DFT results

[transition-state theory on r2SCAN+rVV10] OH-terminated amorphous SiO₂ (4.1 OH nm⁻²), reaction O-H* + MoCl5 → O-MoCl4* + HCl at a full inhibitor layer of (tert-butyl)(dimethylamino)dimethylsilane (bound by SiMe2(tBu)(NMe2) + H* → SiC6H15* + C2H7N; 2.1 per nm²), 1.45 nm² periodic slab, gas held at 10 Pa (remark: not checked against measurements; one patch of a glass that a learned potential made; the slab has a lower form; with estimated vibrations): Arrhenius Ea of the reaction from the adsorbed state at 400 °C = 1.23 eV, log10 A (s⁻¹), reaction from the adsorbed state, 400 °C = 11.4, lg(k/s⁻¹) for the reaction starting from the adsorbed state, 400 °C = 2.2, log10 of the back-reaction rate constant in s⁻¹ at 400 °C = 8.3, log10 of the reaction probability at 400 °C = -10.2